Calculated properties

* GaAlAs2 (space group P3m1), neutral Al vacancy (site 2 of 3), 48-atom cell: PBEsol average nearest-neighbor outward relaxation at the defect site -0.201 angstrom, maximum host-atom displacement Δr_max 0.277 angstrom
* Mg2Cd4S5Se (space group P3m1), substitutional Ag impurity at the Mg site (next to 1 S and 3 Se), 1 out of 6: MACE-MPA-0 (machine-learned potential) substitution energy E_sub 2.8 eV
* B2 NiAl (space group Pm-3m), (110) surface, 6.1 Å film: r2SCAN calculated band gap 0.0 eV; vs experiment: bulk NiAl (CsCl structure, Pm-3m): band gap 0 eV (metallic, no gap)
* CdSiN2 (space group R3m), (11-20) face, slab thickness = 6.3 Å: PBE surface energy γ 0.3 J m⁻²